Calculated properties

r2SCAN-D4/SMD//B3LYP-D4 predicts that Zr–O bond cleavage in Zr(OH)3-OZr(OH)3 (a cluster model of ZrO2) by H2SO4 in aqueous solution (3 further explicit waters, etchant at 1 mol/L, its parts already together, a path on which the metal first binds the new group) (remark: this method missed its lab check; the change with temperature is unreliable; the metal has fewer neighbors than in many solids, so may react far more easily than its film; the metal may hold too few waters; ωB97M-V's barriers on metals are below measured ones; forms with a further bridge, which can be much lower, were left out) has a log10 of the Eyring rate per bond in s⁻¹ (80 °C, 1 mol/L of preassociated etchant) of 6.2 and a log10 of the Eyring rate per bond in s⁻¹ (160 °C, 1 mol/L of preassociated etchant) of 7.5.